Calculated properties

Task: estimate the HSE06 on r2SCAN geometries result for an O atom (bonded to 2 In and 1 Zn; 3.10 Å from the defect) at an O vacancy (charge 0; the missing O was bonded to 1 In, 1 Ga and 2 Zn; nearest metals Ga at 1.7 Å, In at 1.8 Å, Zn at 1.9 Å, Zn at 2.8 Å and Zn at 2.9 Å) in amorphous In-Ga-Zn oxide (In:Ga:Zn = 5:1:6) (remark: such values missed their lab check; a learned potential made the glass).
Answer: quadrupole coupling C_Q of ¹⁷O 5.02 MHz

Task: estimate the HSE06 ΔSCF on r2SCAN+rVV10 geometries result for a surface Si atom (bonded to 3 Si, and to Br and Ti of the adsorbate; 0.6 Å below the adsorbate-free surface's top heavy atom; one of 2 alike) beside reacted TiBr4 (split into Br3Ti (on Si) and Br (on Si)) on clean Si(100)-p(2×2) surface with asymmetric dimers (surface coverage 0.85 nm⁻²) (remark: its lab check passed, but had no case like this; other products may be lower).
Answer: core-level Si 2p3/2 binding energy (from the vacuum level of the adsorbate-free surface, calibrated to one measured line) 105.15 eV and core-level Si 2p3/2 binding-energy shift (relative to the substrate's own line) 0.85 eV

Q: What does r2SCAN-D4/SMD//B3LYP-D4 with 12 explicit outer waters give for the aqueous equilibrium [CrO3F]⁻ + HF ⇌ [CrO2F2(OH)]⁻ (remark: not checked against measurements, and ωB97M-V/SMD's mean absolute error on binding constants is 1.8 log units)?
A: The log10 of the equilibrium constant at 25 °C is -11.8.

Q: What does HISS give for Nb on Si's site in zinc-blende SiGe (F-43m) (an ordered alloy, net spin 1 μB at charge 0 and 2 μB at charge -1) (remark: such values missed their lab check)?
A: The emission width at 0 K (electron capture at charge 0) is 0.06 eV and the emission width at 0 K (hole capture at charge -1) is 0.06 eV.